Compound; Symmetry; Method; Density [g/cm³]; Mean NN distance [angstrom]; Cell parameter a [angstrom]; Lattice parameter c [angstrom]; Average of the 8 shortest interatomic distances from the Co site [angstrom]
PdCoIn4; P4/mmm; DFT-r2SCAN; 8.416; 2.687; 4.414; 6.325; 2.672